H/Si(111) with one H atop every surface Si atom, recoil ejection of H from the surface, kick 25° from the outward normal at a random open azimuth to the H atom, which has 1 H-Si bond to the surface and is outermost, 1.15 nm² cell at 0 K, one trajectory after a recoil of 3.886 eV | r2SCAN molecular dynamics | backward pull on the H atom 2.46 fs into the trajectory: 2.87 eV/Å | backward pull on the H atom 5.24 fs into the trajectory: 2.18 eV/Å | backward pull on the H atom 10.72 fs into the trajectory: 0.51 eV/Å | backward pull on the H atom 18.07 fs into the trajectory: 0.14 eV/Å | backward pull on the H atom 27.63 fs into the trajectory: 0.04 eV/Å
rearranged form of bare monoclinic HfO2(001), then modified (added HCl: 0.9 per nm²), recoil ejection of H from the surface, kick along the outward normal to the H atom, which has 1 H-O bond to the surface and is outermost, 1.06 nm² cell at 0 K, one trajectory after a recoil of 5.566 eV | r2SCAN molecular dynamics | backward pull on the H atom 1.82 fs into the trajectory: 5.73 eV/Å | backward pull on the H atom 4.69 fs into the trajectory: 2.24 eV/Å | backward pull on the H atom 9.85 fs into the trajectory: 0.47 eV/Å | backward pull on the H atom 17.45 fs into the trajectory: 0.06 eV/Å